DFT results

Within hybrid DFT (HSE06), VLi₂NaS₄ in I-42m is found to have a calculated band gap of 2.41 eV. PtMn₂Zr₆ in Immm was studied in DFT (r2SCAN), where its calculated band gap equals 0.00 eV. BaBeAsO₄F in Cc was studied in DFT (r2SCAN), where its calculated band gap equals 5.46 eV. Na2TlNbS4 in Fmm2 was studied in hybrid DFT (HSE06), where its calculated band gap equals 2.68 eV. Cu₆Sr₄F₁₉ in I23 was studied in hybrid DFT (HSE06), where its calculated band gap equals 0.00 eV. Co₅Ba₂Ge₄ in C2/m was studied in DFT (r2SCAN), where its calculated band gap equals 0.00 eV. Within DFT (r2SCAN), Ca3YPd4 in P4/mmm is found to have a calculated band gap of 0.00 eV. Within hybrid DFT (HSE06), YZrO3 in C2 is found to have a calculated band gap of 1.20 eV. MgGa2SnN4 in I-42m was studied in hybrid DFT (HSE06), where its calculated band gap equals 2.40 eV. Within hybrid DFT (HSE06), PdLi₂TeO₆ in Pnn2 is found to have a calculated band gap of 3.18 eV. Within r2SCAN+U, RaFe₂P₂O₈ in P-1 is found to have a calculated band gap of 2.72 eV. Within hybrid DFT (HSE06), Bi₂LaBaSe₆ in P2₁/c is found to have a calculated band gap of 0.86 eV. Mg₂CuRb₃Cl₉ in C2/m was studied in hybrid DFT (HSE06), where its calculated band gap equals 2.33 eV. Within DFT (r2SCAN), Li8Pb3 in R-3m is found to have a calculated band gap of 0.00 eV. half-Heusler SnCoTa was studied in GW (G₀W₀@r2SCAN), where its calculated band gap equals 1.18 eV. Sr₃O₅C in I4/mcm was studied in hybrid DFT (HSE06), where its calculated band gap equals 6.58 eV.